{"compound": "Cl/Al(111) at a coverage of 7.3 atoms/nm²", "system": "recoil ejection of Cl from the surface, kick along the outward normal to the Cl atom, which has 1 Cl-Al bond to the surface and is outermost, 0.83 nm² cell at 0 K, one trajectory after a recoil of 6.661 eV", "method": "r²SCAN molecular dynamics", "magnetic moment within the Cl's atomic spheres (at 9.02 fs) [μB]": 0.00, "magnetic moment within the Cl's atomic spheres (at 19.54 fs) [μB]": 0.00, "magnetic moment within the Cl's atomic spheres (at 32.09 fs) [μB]": 0.00, "magnetic moment within the Cl's atomic spheres (at 44.57 fs) [μB]": 0.32, "magnetic moment within the Cl's atomic spheres (at 62.09 fs) [μB]": 0.41, "magnetic moment within the Cl's atomic spheres (at 78.56 fs) [μB]": 0.43}